Computed values

zinc-blende SiC, Rh substituting for Si (Rh_Si), 3C polytype, charge 0, spin 1/2, about C3v symmetry, nucleus: C with 4 Si at 1.89 Å, 5.68 Å from the atom with the most spin
functional: PBEsol on HSE06 geometries
isotropic HFCC for ¹³C: 14.1 MHz
b(¹³C) (where A∥ = a + 2b): 0.05 MHz
spin-up minus spin-down electron count in the atom's Voronoi cell: 0.003 electrons

antimony diffusion in bulk face-centered cubic rhodium
functional: r2SCAN
remark: this method missed its lab check
Sb_Rh–V_Rh pair migration barrier: 1.96 eV

hydroxylated (0001) surface of hexagonal La₂O₃ with 10.0 OH groups per nm², C atom (in C4H10Al; bonded to 2 H, C and Al; one of 2 alike) of the adsorbed product of the step O-H* + AlEt3 → O-AlEt2* + C2H6, adsorbed at a surface density of 0.83 × 10¹⁴ per cm²
functional: r²SCAN ΔSCF on r²SCAN+rVV10 geometries
remark: its lab check passed, but had no case like this; one of several forms of this termination; the surface is metastable, as it has a lower form; the product may have lower forms; a little less sure, as it converged slowly
C 1s binding energy (referenced to the vacuum level of the adsorbate-free surface, calibrated to one measured line): 287.40 eV

otherwise H-terminated Si(111), band of the Si-Cl stretch of Cl bonded to Si (one mode per cell) at the reacting site after the step SiHCl3(g) → SiHCl2* + Cl* (at two neighbouring top atoms (bare Si and bare Si)), supercell cross-section 1.2 nm²
functional: PBEsol
remark: the product may have lower forms
harmonic vibrational wavenumber ν̃: 509 1/cm

aqueous cleavage of the Si-N bond of SiH3-NHSiH3 (a cluster model of hydrogen-rich nitride or polysilazane) by F⁻, 3 additional explicit water molecules, 1 M etchant, associative mechanism
functional: ωB97M-V/SMD//B3LYP-D4
remark: this method missed its lab check; rough, as its top isn't a saddle; ωB97M-V's Si-N barriers are far below those from measured etch rates
base-10 logarithm of the per-bond Eyring rate in s⁻¹ at 25 °C and an etchant concentration of 1 mol L⁻¹: -0.9
log10 of the dilute-limit bimolecular TST rate constant per bond in M⁻¹ s⁻¹ at 25 °C: -0.9

amorphous indium gallium zinc oxide with an atomic ratio of In:Ga:Zn = 4:2:3, metal atom (of those within 4 Å) whose 1s level changes most at an O vacancy (charge +2)
functional: LAK ΔSCF on r²SCAN geometries
remark: not checked against measurements; a learned potential made the glass; some sites include a lasting rearrangement of the glass
1σ spread of the In 3d core-level binding-energy shift over 11 sites where that atom is In: 0.23 eV

reaction Si₃H₈* → SiH₃SiH₂* + SiH₃* on Ni/Si-terminated NiSi(111) precovered with 1.9 acac per nm², 1.54 nm² cell, acac: acetylacetonate
functional: rev-vdW-DF2
remark: not checked against measurements; an adsorbed state may be short-lived
ΔE_rxn (species adsorbed separately): -1.17 eV

CdSe [F-43m], in tension along [100], other stresses relaxed
functional: PBEsol
remark: the same calculation in r2SCAN missed its lab check; in r2SCAN an instability sets in before the peak
ideal tensile strength (first maximum of the true stress): 16.9 GPa

a-SiO₂ surface at a coverage of 4.1 OH/nm², band of the bend of OH bonded to Si (mixed with the bend of OH bonded to Ru and Si; Si-O stretch of OH bonded to Si; the higher in wavenumber of 2 such; one mode per cell) at the reacting site before the step O-H* + O-Ru(C5H5)* → (O)2Ru* + CpH (earlier: RuCp2 binds at O-H and loses Cp as CpH), supercell cross-section 1.5 nm²
functional: PBEsol
remark: such values missed their lab check in r2SCAN+rVV10; one small patch, and a learned potential made the glass
harmonic vibrational wavenumber ν̃: 983 1/cm

gas-phase reaction [Y(OMe)3]2 → 2 Y(OMe)3
functional: PBE0-D3(BJ)
remark: not checked against measurements
ΔS_rxn at 298 K and 1 bar: 195 J/(mol K)

unsupported w-ZnO(0001) film (P6_3mc, 6 cation layers), 2×2 cell, adsorbates: NH₂⁻ (positive face) and H⁺ (negative face), coverage 3 per 36 Å² on each face
functional: r²SCAN+rVV10
remark: not checked against measurements; unsure, as the film's gap is nearly or fully closed in r2SCAN+rVV10; rough
ΔE(S→T): 0.7 eV

pristine monoclinic HfO₂(001), surface Hf atom (bonded to 4 O, and to C and F of the adsorbate; 0.8 Å below the adsorbate-free surface's top heavy atom) beside intact adsorbed hexafluorobutadiene, adsorbed at a surface density of 0.95 × 10¹⁴ per cm²
functional: PBEsol ΔSCF on r²SCAN+rVV10 geometries
remark: its lab check passed, but had no case like this; the surface is metastable, as it has a lower form; at best metastable, as a reacted form is lower; a bond of the surface opens; less sure for a transition metal in a compound
ΔBE(Hf 4f7/2) vs. the substrate peak: -0.08 eV